Computed values

We ran r2SCAN+rVV10 on vanadium incorporated on the germanium sublattice in Co7Ti4Ge6 (Im-3m, no. 229) (on 1 of 12 sublattice sites) and found that its ΔE_sub is 1.1 eV. We ran DFT (r2SCAN) on Al6CuRu3 (Amm2, no. 38) and found that its average DOS within approximately ±0.4 eV of the Fermi level is 0.324 states/eV per atom. When GaTi8C4 (I4/m, no. 87) is calculated with DFT (PBEsol), the enthalpy of formation is -0.7 eV per atom. We ran HSE06+D3 on VPO5 (P4/nmm, no. 129) and found that its average electron effective mass is 2.10 mₑ.